Within vdW-DF2, CuIn2Co2 (space group R3m) is found to have a N(E) within ~0.2 eV of EF of 1.027 states/eV per atom, an electron spin polarization in an energy window around EF of -54.43 % and a maximum local spin moment of 1.123 μB.